DFT results

rhombohedral Pd4 Rh1 (space group R-3m), neutral interstitial nitrogen atom, supercell size: 35 atoms / optB88-vdW / electronic density of states near the Fermi level (within about 0.4 eV) 1.601 states/eV per atom